DFT results

[r2SCAN meta-GGA] BaCa2Sn in Cmcm (remark: metallic, and in good metals electrons carry most of the heat): bulk/shear modulus ratio = 1.73, longitudinal sound velocity v_L = 3.36 km s⁻¹, transverse wave speed c_T = 1.92 km s⁻¹, mean acoustic wave velocity = 2.13 km s⁻¹, Debye temperature θ_D = 186 K, κ_ph,min = 0.34 W/mK
[r²SCAN+rVV10] Sr14Sn3P12 in R3, no. 146: bulk/shear modulus ratio = 1.60, longitudinal sound velocity v_L = 4.56 km s⁻¹, transverse wave speed c_T = 2.66 km s⁻¹, mean acoustic wave velocity = 2.95 km s⁻¹, Debye temperature θ_D = 291 K, κ_ph,min = 0.60 W/mK
[r2SCAN meta-GGA] ScZr3Co8 in R3m, no. 160 (remark: metallic, and in good metals electrons carry most of the heat): bulk/shear modulus ratio = 2.13, longitudinal sound velocity v_L = 5.72 km s⁻¹, transverse wave speed c_T = 3.08 km s⁻¹, mean acoustic wave velocity = 3.44 km s⁻¹, Debye temperature θ_D = 426 K, κ_ph,min = 1.1 W/mK
[r2SCAN meta-GGA] Mg2ZnGa in P4/mmm, no. 123 (remark: metallic, and in good metals electrons carry most of the heat): bulk/shear modulus ratio = 4.00, longitudinal sound velocity v_L = 4.17 km s⁻¹, transverse wave speed c_T = 1.80 km s⁻¹, mean acoustic wave velocity = 2.04 km s⁻¹, Debye temperature θ_D = 232 K, κ_ph,min = 0.63 W/mK
[r2SCAN meta-GGA] Mg2AgGe2 in P4/mbm (remark: metallic, and in good metals electrons carry most of the heat): bulk/shear modulus ratio = 3.01, longitudinal sound velocity v_L = 4.31 km s⁻¹, transverse wave speed c_T = 2.07 km s⁻¹, mean acoustic wave velocity = 2.32 km s⁻¹, Debye temperature θ_D = 259 K, κ_ph,min = 0.66 W/mK
[r2SCAN meta-GGA] CuMn5Se8 in F-43m, no. 216 (remark: metallic, and in good metals electrons carry most of the heat): bulk/shear modulus ratio = 3.53, longitudinal sound velocity v_L = 4.19 km s⁻¹, transverse wave speed c_T = 1.90 km s⁻¹, mean acoustic wave velocity = 2.14 km s⁻¹, Debye temperature θ_D = 230 K, κ_ph,min = 0.58 W/mK
[r2SCAN meta-GGA] Ca2Rh3Si in R-3m (remark: metallic, and in good metals electrons carry most of the heat): bulk/shear modulus ratio = 2.31, longitudinal sound velocity v_L = 5.50 km s⁻¹, transverse wave speed c_T = 2.88 km s⁻¹, mean acoustic wave velocity = 3.22 km s⁻¹, Debye temperature θ_D = 373 K, κ_ph,min = 0.94 W/mK
[r²SCAN+rVV10] K3Bi5Cu2S10 in Pnnm, no. 58: bulk/shear modulus ratio = 1.80, longitudinal sound velocity v_L = 3.58 km s⁻¹, transverse wave speed c_T = 2.02 km s⁻¹, mean acoustic wave velocity = 2.25 km s⁻¹, Debye temperature θ_D = 229 K, κ_ph,min = 0.50 W/mK
[r2SCAN meta-GGA] Ti5Nb2Mo2 in C2/m, no. 12 (remark: metallic, and in good metals electrons carry most of the heat): bulk/shear modulus ratio = 3.19, longitudinal sound velocity v_L = 5.52 km s⁻¹, transverse wave speed c_T = 2.60 km s⁻¹, mean acoustic wave velocity = 2.92 km s⁻¹, Debye temperature θ_D = 339 K, κ_ph,min = 0.91 W/mK
[r2SCAN meta-GGA] SrIr3Zn2 in P6/mmm, no. 191 (remark: metallic, and in good metals electrons carry most of the heat): bulk/shear modulus ratio = 4.09, longitudinal sound velocity v_L = 4.10 km s⁻¹, transverse wave speed c_T = 1.76 km s⁻¹, mean acoustic wave velocity = 1.99 km s⁻¹, Debye temperature θ_D = 228 K, κ_ph,min = 0.63 W/mK
[r2SCAN meta-GGA] MgTaNbO6 in P-31c: bulk/shear modulus ratio = 1.97, longitudinal sound velocity v_L = 6.07 km s⁻¹, transverse wave speed c_T = 3.34 km s⁻¹, mean acoustic wave velocity = 3.72 km s⁻¹, Debye temperature θ_D = 489 K, κ_ph,min = 1.4 W/mK
[r²SCAN+rVV10] CaBiS2F in P4/nmm, no. 129: bulk/shear modulus ratio = 2.19, longitudinal sound velocity v_L = 4.42 km s⁻¹, transverse wave speed c_T = 2.36 km s⁻¹, mean acoustic wave velocity = 2.63 km s⁻¹, Debye temperature θ_D = 283 K, κ_ph,min = 0.66 W/mK
[r2SCAN meta-GGA] CrCoAlB2 in Amm2, no. 38 (remark: metallic, and in good metals electrons carry most of the heat): bulk/shear modulus ratio = 1.39, longitudinal sound velocity v_L = 8.21 km s⁻¹, transverse wave speed c_T = 4.97 km s⁻¹, mean acoustic wave velocity = 5.49 km s⁻¹, Debye temperature θ_D = 779 K, κ_ph,min = 2.3 W/mK
[r2SCAN meta-GGA] HfNi7 in Fm-3m, no. 225 (remark: metallic, and in good metals electrons carry most of the heat): bulk/shear modulus ratio = 2.29, longitudinal sound velocity v_L = 5.46 km s⁻¹, transverse wave speed c_T = 2.87 km s⁻¹, mean acoustic wave velocity = 3.21 km s⁻¹, Debye temperature θ_D = 422 K, κ_ph,min = 1.2 W/mK
[r2SCAN meta-GGA] Cd2Ge7O16 in P-4b2, no. 117: bulk/shear modulus ratio = 3.15, longitudinal sound velocity v_L = 5.81 km s⁻¹, transverse wave speed c_T = 2.75 km s⁻¹, mean acoustic wave velocity = 3.09 km s⁻¹, Debye temperature θ_D = 403 K, κ_ph,min = 1.2 W/mK
[r2SCAN meta-GGA] MgAuZn in P-62m, no. 189 (remark: metallic, and in good metals electrons carry most of the heat): bulk/shear modulus ratio = 4.03, longitudinal sound velocity v_L = 3.66 km s⁻¹, transverse wave speed c_T = 1.58 km s⁻¹, mean acoustic wave velocity = 1.79 km s⁻¹, Debye temperature θ_D = 204 K, κ_ph,min = 0.56 W/mK